Computed values

At the r²SCAN+rVV10 level, tetraarsenic tetrasulfide in C2/c, No. 15 shows an electron density of states mass of 3.4 m_e, an effective density of conduction states at 300 K of 1.6e+20 per cm³, a distance to the next conduction band of 0.00 eV, a hole mass of 1.1 m_e, a hole density of states mass of 1.1 m_e and an effective density of valence states at 300 K of 2.9e+19 per cm³.
According to r2SCAN, PSc4Te3 in Cmmm, No. 65 has a unscreened plasma energy of free electrons of 2.68 eV, a least unscreened plasma energy over polarisations of 2.09 eV, a lowest plasmon of 16.87 eV, a sunlight absorbed by an opaque piece of 61 %, a daylight through a 10 nm film of 51 % and a width of hyperbolic range of 0.00 eV.
At the r2SCAN level, SrCu4F12 in Im-3 shows a reflectance (450 nm) of 21 %, a reflectance (550 nm) of 29 %, a reflectance (633 nm) of 21 % and a reflectance (650 nm) of 21 %.
According to HSE06, FeGe2O7Pr in P2_1/c, No. 14 (remark: 4f levels left out) has a computed least direct gap of 4.05 eV.
According to r2SCAN, TiV4W in F-43m, No. 216 has a states at Fermi level with spin-orbit coupling of 1.47 per eV per atom and a cohesive energy with spin-orbit coupling of 5.14 eV/atom.
At the r²SCAN+U level, CeCsI6Na2 in R3, No. 146 shows a magnetisation of 0.026 T.
At the r2SCAN level, In6Mg10Zn in P-31m, No. 162 shows an interband ε2 (3 eV) of 6.7 and an interband ε2 (5 eV) of 1.3.
At the r2SCAN level, C2Hf3Si in P6_3/mmc, No. 194 shows a reflectance (450 nm) of 50 %, a reflectance (550 nm) of 52 %, a reflectance (633 nm) of 55 % and a reflectance (650 nm) of 55 %.
According to r²SCAN+rVV10, AmCl4 in P-1, No. 2 has an electron mass within layers of 40 m_e, an electron density of states mass of 11 m_e, an effective density of conduction states at 300 K of 9.2e+20 per cm³, a distance to the next conduction band of its spin of 0.00 eV, a distance to the conduction bottom of the other spin of 1.21 eV and a hole mass of 4.3 m_e.
At the HSE06 level, K2O4OsRb in I-4m2, No. 119 shows a computed band gap of 1.8 eV.
At the r2SCAN level, Co2Pt2Zr7 in Imm2, No. 44 shows a resistivity times mean free path along worst axis of 45.4 ×10⁻¹⁶ Ω m².
According to r2SCAN, SiW2 in Fddd, No. 70 has a bulk modulus of 300 GPa.